First-principles data

crystal	symmetry	system	functional	remark	formation energy [eV per atom]	experiment
CdZnO₂	R3m	-	GGA-PBE	-	-1.2	-
cubic SrZrO₃	-	-	vdW-DF-C09	-	-3.6	SrZrO3 (Pnma): formation enthalpy = -1767.3 kJ/mol (298 K)
V₃WSi₈	Immm	-	GGA-PBE	-	-0.4	-
CoPd₂Si₆	Immm	-	GGA-PBE	-	-0.2	-
HfMoN₂	P4/mmm	-	DFT-LDA	-	-1.3	-
ZnPbZr2S6	Pmm2	-	r²SCAN	-	-1.2	-
HfNb₃Si₄	Pm	-	PET-OMat-S (machine-learned potential)	-	-0.6	-
beta-Sn₃N₄	-	-	PBE+D3	doubtful: it includes the strain energy of another functional's geometry	0.3	-
GaAlNAs	Pmc21	-	GGA-PBE	-	-0.4	-
Nb2IrCo	P4/mmm	-	GGA-PBE	-	-0.3	-
AgCoO₄	Amm2	-	GGA-PBEsol	-	-0.1	-
Ti5S2Se8	P-3m1	-	optB88-vdW	-	-1.3	-
TaIrCo₂	P4/mmm	-	PET-OMat-S (machine-learned potential)	-	-0.4	-
Ni2H	R-3m	spins ferromagnetic	r²SCAN	doubtful: it includes the strain energy of another functional's geometry	0.0	NiH0.5 (alloy): formation enthalpy = -2.2 kJ/mol (298 K, calorimetry)
LiAg₅Ge₂	Pm	-	PET-MAD-S 1.6 (machine-learned potential)	-	0.0	-
MgScTe₂I	I4̄m2	-	PET-MAD-S 1.6+D3(BJ) (machine-learned potential)	-	-1.1	-
FeMnGe	P6₃/mmc	-	PET-OMat-S (machine-learned potential)	-	-0.1	-
L12 PdCu₃	-	-	DFT-LDA	-	-0.1	-
Sn3C2Ge	Cmc21	-	GGA-PBEsol	-	0.7	-
PbZn5SeTe5	P3m1	-	PET-MAD-S 1.6 (machine-learned potential)	-	-0.5	-
HfWO5	I4mm	-	r²SCAN	-	-2.8	-
BaSrHgAs2	P3m1	-	r²SCAN	doubtful: it includes the strain energy of another functional's geometry	-0.9	-
NbCoNiAl	P4mm	-	PET-OMat-S (machine-learned potential)	-	-0.4	-
LiAgO	I4/mmm	started as I4/mmm	GGA-PBE	-	-1.0	-